Task: estimate the r2SCAN+rVV10 result for Gd2(CN2)3 in C2/m.
Answer: largest atomic magnetic moment 6.88 μB, volume magnetization μ_0M 0.00 T and E(lowest non-FM order) − E(FM) -2 meV per magnetic atom